{"compound": "ZrTiGe", "space_group": "Cmcm", "system": "+2.4% biaxial strain in the (001) plane", "method": "r²SCAN+SOC", "remark": "doubtful: it includes the strain energy of another functional's geometry", "E_strained − E_unstrained [meV atom⁻¹]": 4.916}
{"compound": "Sn₂ScSrSi₂", "space_group": "Amm2", "system": "-0.5% biaxial strain in the (001) plane", "method": "GGA-PBEsol", "remark": "doubtful", "E_strained − E_unstrained [meV atom⁻¹]": 0.491}
{"compound": "GaInP₂", "space_group": "P3m1", "system": "-2.25% biaxial strain in the (10-10) plane, other dimensions held", "method": "GFN1-xTB (tight binding)", "E_strained − E_unstrained [meV atom⁻¹]": 13.67, "average in-plane stress (σxx + σyy)/2 (tensile > 0) [GPa]": -4.253}
{"compound": "AlGaIn₂N₄", "space_group": "Cm", "system": "-2% uniaxial strain along [100]", "method": "GGA-PBE", "E_strained − E_unstrained [meV atom⁻¹]": 3.506, "σ (uniaxial, tension positive) [GPa]": -4.058}
{"compound": "Si₃GeSn₂", "space_group": "Cm", "system": "-2.25% uniaxial strain along [001], other dimensions held", "method": "GGA-PBEsol", "E_strained − E_unstrained [meV atom⁻¹]": 5.287, "σ (uniaxial, tension positive) [GPa]": -2.994}
{"compound": "AlGaIn₃Sb₅", "space_group": "Cm", "system": "-3% biaxial strain in the (100) plane", "method": "PET-OMat-S+D3(BJ) (machine-learned potential)", "E_strained − E_unstrained [meV atom⁻¹]": 15.01, "average in-plane stress (σxx + σyy)/2 (tensile > 0) [GPa]": -2.548}
{"compound": "AlB₂N₂P", "space_group": "Imm2", "system": "-1.2% biaxial strain in the (001) plane", "method": "SevenNet-l3i5 (machine-learned potential)", "E_strained − E_unstrained [meV atom⁻¹]": 2.496, "average in-plane stress (σxx + σyy)/2 (tensile > 0) [GPa]": -2.446}
{"compound": "CuAu-ordered Ga2SbAs", "space_group": "P-4m2", "system": "-1.6% biaxial strain in the (100) plane", "method": "optB88-vdW", "E_strained − E_unstrained [meV atom⁻¹]": 4.845, "average in-plane stress (σxx + σyy)/2 (tensile > 0) [GPa]": -1.831}
{"compound": "Ir₃RuO₈", "space_group": "R-3", "system": "+3% biaxial strain in the (11-20) plane", "method": "GGA-PBE", "E_strained − E_unstrained [meV atom⁻¹]": 27.24, "average in-plane stress (σxx + σyy)/2 (tensile > 0) [GPa]": 14.33}
{"compound": "Ga₅As₄Sb", "space_group": "Imm2", "system": "+1.5% biaxial strain in the (010) plane", "method": "GFN1-xTB (tight binding)", "E_strained − E_unstrained [meV atom⁻¹]": 3.739, "average in-plane stress (σxx + σyy)/2 (tensile > 0) [GPa]": 1.569}
{"compound": "Al₂Ga₂InSb₅", "space_group": "Imm2", "system": "+1% biaxial strain in the (100) plane", "method": "PBE+D3(BJ)", "E_strained − E_unstrained [meV atom⁻¹]": 1.944, "average in-plane stress (σxx + σyy)/2 (tensile > 0) [GPa]": 1.026}
{"compound": "GaInScN₃", "space_group": "Cm", "system": "+1.6% biaxial strain in the (100) plane, other dimensions held", "method": "GGA-PBEsol", "E_strained − E_unstrained [meV atom⁻¹]": 6.827, "average in-plane stress (σxx + σyy)/2 (tensile > 0) [GPa]": 5.348}
{"compound": "Ga₅N₂As₃", "space_group": "C2", "system": "-1% biaxial strain in the (100) plane", "method": "PET-OMat-S (machine-learned potential)", "E_strained − E_unstrained [meV atom⁻¹]": 1.926, "average in-plane stress (σxx + σyy)/2 (tensile > 0) [GPa]": -1.720}
{"compound": "ZnCdTe2", "space_group": "P-4m2", "system": "+2.4% biaxial strain in the (001) plane", "method": "DFT-LDA", "E_strained − E_unstrained [meV atom⁻¹]": 5.419, "average in-plane stress (σxx + σyy)/2 (tensile > 0) [GPa]": 1.250}
{"compound": "Ni₃PtCo₃Fe", "space_group": "Pmm2", "system": "+1.2% uniaxial strain along [010]", "method": "EAM (force field)", "E_strained − E_unstrained [meV atom⁻¹]": 1.246, "σ (uniaxial, tension positive) [GPa]": 2.925}
{"compound": "FeNi", "space_group": "P-6m2", "system": "+1.5% shear strain between [1-100] and [0001]", "method": "EAM (force field)", "E_strained − E_unstrained [meV atom⁻¹]": 0.290, "shear component of the stress tensor [GPa]": 0.547}
{"compound": "Hg₅Se₄Te", "space_group": "I-4m2", "system": "+1.5% uniaxial strain along [100], other dimensions held", "method": "Stillinger-Weber (force field)", "E_strained − E_unstrained [meV atom⁻¹]": 1.480, "σ (uniaxial, tension positive) [GPa]": 1.080}
{"compound": "rock-salt LaAs", "system": "-1.2% biaxial strain in the (001) plane", "method": "PBE+D3(BJ)", "E_strained − E_unstrained [meV atom⁻¹]": 5.067, "average in-plane stress (σxx + σyy)/2 (tensile > 0) [GPa]": -2.429}
{"compound": "HgPSe₃", "space_group": "C2/m", "system": "+2% biaxial strain in the (001) plane", "method": "PBE+D3(BJ)", "E_strained − E_unstrained [meV atom⁻¹]": 4.947, "average in-plane stress (σxx + σyy)/2 (tensile > 0) [GPa]": 1.527}
{"compound": "NiPtGe₂", "space_group": "Pmc2₁", "system": "+1.2% biaxial strain in the (001) plane", "method": "GGA-PBEsol", "remark": "doubtful", "E_strained − E_unstrained [meV atom⁻¹]": 2.633}
{"compound": "InAg₃", "space_group": "P-3m1", "system": "-2.4% biaxial strain in the (0001) plane", "method": "LAK", "E_strained − E_unstrained [meV atom⁻¹]": 7.644, "average in-plane stress (σxx + σyy)/2 (tensile > 0) [GPa]": -2.700}
{"compound": "MoWO₆", "space_group": "Cmcm", "system": "-4.5% biaxial strain in the (001) plane", "method": "SevenNet-l3i5 (machine-learned potential)", "E_strained − E_unstrained [meV atom⁻¹]": 76.08, "average in-plane stress (σxx + σyy)/2 (tensile > 0) [GPa]": -21.03}
{"compound": "hcp Cu", "space_group": "P63/mmc", "system": "-2.4% biaxial strain in the (11-20) plane", "method": "ADP (force field)", "E_strained − E_unstrained [meV atom⁻¹]": 8.039, "average in-plane stress (σxx + σyy)/2 (tensile > 0) [GPa]": -4.425}
{"compound": "Al₂PAs", "space_group": "P-4m2", "system": "-1.2% biaxial strain in the (001) plane", "method": "optB86b-vdW", "E_strained − E_unstrained [meV atom⁻¹]": 2.477, "average in-plane stress (σxx + σyy)/2 (tensile > 0) [GPa]": -1.477}